Simulation summary

At the BLYP level, iron diboride (#191) (on the lattice of TaB2) shows a density of states within about 0.2 eV of the Fermi level of 0.617 states/eV per atom, a mean Fermi velocity of 3.101 10⁵ m/s, a spin polarisation near the Fermi level of -27.22 % and a largest spin moment on one atom of 2.893 μB. According to r2SCAN+D3(BJ), C4H5N2O3P (P21/c) (at 3 GPa) has a calculated smallest direct gap of 2.663 eV. At the PET-OMat-S (machine-learned potential) level, Ti₃Pb (#63) shows a formation energy of -0.07 eV/atom. According to BEEF-vdW, Ta₂Ag₂C (#166) has a volume of 16.0 Å³/atom. At the M06-2X level, 2H-copper aluminum dioxide (#194) shows a calculated smallest direct gap of 7.565 eV and a median energy of the optical transitions of 11.95 eV. At the DFT-PBEsol level, AgCa₂AlTe₄ (#121) (remark: without LO-TO splitting) shows a highest zone-center phonon frequency of 292 cm-1. At the HSE06+D3 level, Zr₂Sn₂S₅Se₃ (#156) (at 2 GPa) shows a change in volume of -6.985 %. At the optPBE-vdW level, elemental silicon shows an onset of strong absorption (10 per μm) of 2.605 eV, a reflectance at 589 nm of 39.70 %, a refractive index at 589 nm of 4.407, an extinction coefficient at 589 nm of 0.000, a refractive index at 193 nm of 0.796 and an extinction coefficient at 193 nm of 2.615. When it is measured, the refractive index is 3.4 (infrared). At the PET-OMat-S (machine-learned potential) level, AgCuCdSiSe4 (I-4) shows a lowest optical phonon at the zone centre (negative if imaginary) of 36.07 cm⁻¹. According to DFT (LDA), CdI2-type iron dibromide (spins up-up-down) has a calculated band gap of 0.00 eV. At the r2SCAN+SOC level, MgCu₂Zn₆ (#12) shows a density of states within about 0.2 eV of the Fermi level of 0.222 states/eV per atom. According to DFT-r2SCAN, Cs₂Ca₂AsSb (#99) (remark: doubtful) has a hole mass (harmonic mean over directions) of 3.335 m_e. At the r2SCAN+rVV10 level, Fe₂PtAl₃ (#123) (+2% uniaxial strain along [100], other dimensions held) shows a density of states within about 0.2 eV of the Fermi level of 0.671 states/eV per atom, a spin polarisation near the Fermi level of -42.20 % and a largest spin moment on one atom of 1.984 μB. At the DFT-r2SCAN level, Sr₂Ti₂As₂OF₂ (#139) shows a density of states within about 0.2 eV of the Fermi level of 0.376 states/eV per atom. According to DFT (LDA), LiPtNiGa (#216) (remark: without LO-TO splitting) has a highest zone-center phonon frequency of 466 cm-1. According to BEEF-vdW, CuGaOTe (P4/nmm) (on the lattice of CuAlOTe) has a density of states within about 0.2 eV of the Fermi level of 0.408 states/eV per atom. According to DFT-PBEsol, Ni₅In₂ (#66) (+3% biaxial strain in the (001) plane) has a volume of 13.6 Å³/atom. According to DFT-r2SCAN, Zr₂TiNi₄Si₄ (#44) has a lattice constant a of 3.791 Å, a lattice constant b of 6.368 Å, a lattice constant c of 12.48 Å, a density of 6.367 g/cm³ and a mean distance to the nearest neighbour of 2.411 Å. At the DFT-r2SCAN level, Ni₃AlZn₂Ga (#12) (-0.8% biaxial strain in the (010) plane) shows a longest distance from Zn to its first shell of neighbours of 2.450 Å and a strain normal to the (010) plane of 0.574 %. According to DFT-PBEsol, Ga₂GeO₅ (#58) (at 10 GPa) has a calculated band gap of 2.86 eV. According to SOGGA, ordered Cd₀.₅Hg₀.₅O (#129) has a formation energy of -0.63 eV/atom. According to BEEF-vdW, NbIrCo (P63/mmc) has a bulk modulus of 254 GPa. At the BLYP level, In₂B₂NAs₃ (#38) (at 3 GPa) (remark: doubtful) shows a density of states within about 0.2 eV of the Fermi level of 0.461 states/eV per atom. According to DFT-r2SCAN, rhombohedral Lu6MoO12 (R-3) (-1% uniaxial strain along [0001]) (remark: doubtful) has a mean electron effective mass of 4.42 m_e.